| Crystal | Symmetry | Case | Method | Remark | Minimum distance from Pb to its nearest neighbors [Å] | First-shell Pb bond distance (max.) [Å] |
|---|---|---|---|---|---|---|
| PbHfO3 | R3m | P = 10 GPa | hybrid DFT (HSE06) | doubtful: two programs disagree under PBEsol | 2.444 | 2.444 |
| MgZnPbSnS4 | P2/m | - | DFT (r2SCAN) | - | 2.941 | 2.948 |